Calculated properties

Task: estimate the DFT (PBEsol) result for Zn4SSeTe2 (P3m1, No. 156).
Answer: elastic Debye temperature 252.3 K

Task: estimate the hybrid DFT (HSE06) result for ZnAu2Y2 (Cmmm, No. 65).
Answer: theoretical band gap 0.00 eV

Q: What does DFT (r2SCAN) give for CdMgGe2P3As (P1, No. 1) (uniaxially strained by +4.5% along [010], zero transverse strain)?
A: The energy relative to the unstrained cell is 15.05 meV/atom and the uniaxial stress, positive in tension is 4.584 GPa.

Q: What does hybrid DFT (HSE06) give for SnCa2GeSe4 (P2/m, No. 10) (biaxial ε∥ = -2.25%, (001) plane)?
A: The theoretical smallest direct gap is 1.581 eV, the energy relative to the unstrained cell is 7.426 meV/atom and the mean in-plane stress, positive in tension is -2.084 GPa.